{"formula": "MgCd3O4", "sg": "Pmmm", "case": "Cl on O's site, site 2s at 0.5 0 0.22", "xc": "r²SCAN with HSE06 band edges", "remark": "further charges may be stable", "(+1/0) thermodynamic transition level above the valence band edge [eV]": 1.28}
{"formula": "BaSb2O6", "sg": "P-31m", "case": "Mo on Sb's site", "xc": "DFT-HSE06", "(0/−1) thermodynamic transition level above the valence band edge [eV]": 4.39, "(0/−1) thermodynamic transition level below the conduction band edge [eV]": 0.44}